Computed values

r2SCAN meta-GGA run on Pr2Co2Al [Immm] finished: bare plasma frequency ωpl = 3.29 eV, RMS Fermi velocity = 3.94 ×10⁵ m/s, λ × ρ0 = 19.7 ×10⁻¹⁶ Ω m², smallest principal plasma frequency = 2.62 eV, largest principal plasma frequency = 3.83 eV, product of resistivity and electron mean free path along the most favourable axis = 14.4 ×10⁻¹⁶ Ω m²
r2SCAN meta-GGA run on manganese (Mn) [Im-3m, #229] finished: bare plasma frequency ωpl = 5.94 eV, RMS Fermi velocity = 5.35 ×10⁵ m/s, λ × ρ0 = 7.67 ×10⁻¹⁶ Ω m²
r2SCAN+rVV10 run on La4GeTeSe2 [P2/m, #10] finished: bare plasma frequency ωpl = 3.45 eV, RMS Fermi velocity = 5.79 ×10⁵ m/s, λ × ρ0 = 24.9 ×10⁻¹⁶ Ω m², smallest principal plasma frequency = 3.15 eV, largest principal plasma frequency = 3.72 eV, product of resistivity and electron mean free path along the most favourable axis = 22.4 ×10⁻¹⁶ Ω m²
r2SCAN meta-GGA run on Hf3B2Bi [P63/mmc] finished: bare plasma frequency ωpl = 3.85 eV, RMS Fermi velocity = 6.36 ×10⁵ m/s, λ × ρ0 = 24.5 ×10⁻¹⁶ Ω m², smallest principal plasma frequency = 2.62 eV, largest principal plasma frequency = 4.34 eV, product of resistivity and electron mean free path along the most favourable axis = 21.9 ×10⁻¹⁶ Ω m²
r2SCAN meta-GGA run on Ba2MgPd2 [C2/m, #12] finished: bare plasma frequency ωpl = 2.47 eV, RMS Fermi velocity = 3.72 ×10⁵ m/s, λ × ρ0 = 32.6 ×10⁻¹⁶ Ω m², smallest principal plasma frequency = 2.31 eV, largest principal plasma frequency = 2.61 eV, product of resistivity and electron mean free path along the most favourable axis = 30.2 ×10⁻¹⁶ Ω m²
r2SCAN meta-GGA run on LaY2MgAu4 [R-3m, #166] finished: bare plasma frequency ωpl = 3.47 eV, RMS Fermi velocity = 4.20 ×10⁵ m/s, λ × ρ0 = 18.4 ×10⁻¹⁶ Ω m², smallest principal plasma frequency = 3.34 eV, largest principal plasma frequency = 3.70 eV, product of resistivity and electron mean free path along the most favourable axis = 16.8 ×10⁻¹⁶ Ω m²
r2SCAN meta-GGA run on Lu2Pd2In [P4/mbm, #127] finished: bare plasma frequency ωpl = 3.67 eV, RMS Fermi velocity = 4.80 ×10⁵ m/s, λ × ρ0 = 19.7 ×10⁻¹⁶ Ω m², smallest principal plasma frequency = 3.21 eV, largest principal plasma frequency = 4.44 eV, product of resistivity and electron mean free path along the most favourable axis = 15.2 ×10⁻¹⁶ Ω m²
r2SCAN meta-GGA run on ZrNiAl3 [Pnma, #62] finished: bare plasma frequency ωpl = 3.11 eV, RMS Fermi velocity = 3.76 ×10⁵ m/s, λ × ρ0 = 20.1 ×10⁻¹⁶ Ω m², smallest principal plasma frequency = 2.21 eV, largest principal plasma frequency = 4.28 eV, product of resistivity and electron mean free path along the most favourable axis = 10.8 ×10⁻¹⁶ Ω m²
r2SCAN meta-GGA run on La5Pt6In11 [Cmmm] finished: bare plasma frequency ωpl = 2.29 eV, RMS Fermi velocity = 4.49 ×10⁵ m/s, λ × ρ0 = 45.8 ×10⁻¹⁶ Ω m², smallest principal plasma frequency = 1.36 eV, largest principal plasma frequency = 3.38 eV, product of resistivity and electron mean free path along the most favourable axis = 24.0 ×10⁻¹⁶ Ω m²
r2SCAN meta-GGA run on Y3MnGa12 [P4/mmm, #123] finished: bare plasma frequency ωpl = 5.32 eV, RMS Fermi velocity = 7.25 ×10⁵ m/s, λ × ρ0 = 13.8 ×10⁻¹⁶ Ω m², smallest principal plasma frequency = 4.70 eV, largest principal plasma frequency = 5.60 eV, product of resistivity and electron mean free path along the most favourable axis = 12.6 ×10⁻¹⁶ Ω m²
r2SCAN meta-GGA run on TiNb2Pt [P4_2/mmc, #131] finished: bare plasma frequency ωpl = 3.38 eV, RMS Fermi velocity = 3.46 ×10⁵ m/s, λ × ρ0 = 16.1 ×10⁻¹⁶ Ω m², smallest principal plasma frequency = 3.00 eV, largest principal plasma frequency = 4.03 eV, product of resistivity and electron mean free path along the most favourable axis = 11.4 ×10⁻¹⁶ Ω m²
r2SCAN meta-GGA run on La2AgGa4Al3 [P-4m2, #115] finished: bare plasma frequency ωpl = 3.33 eV, RMS Fermi velocity = 5.69 ×10⁵ m/s, λ × ρ0 = 28.1 ×10⁻¹⁶ Ω m², smallest principal plasma frequency = 2.05 eV, largest principal plasma frequency = 3.82 eV, product of resistivity and electron mean free path along the most favourable axis = 22.5 ×10⁻¹⁶ Ω m²